- La₂MgAu₄Si₃ (space group P4̄m2): DFT-r2SCAN electrons per atom (filled shells, La 5d) 2.3, band centre from the Fermi level (filled shells, La 5d) -2.59 eV, electrons per atom (filled shells, La 4f) 0.2, band centre from the Fermi level (filled shells, La 4f) -2.08 eV, electrons per atom (filled shells, Au 5d) 9.6, band centre from the Fermi level (filled shells, Au 5d) -5.48 eV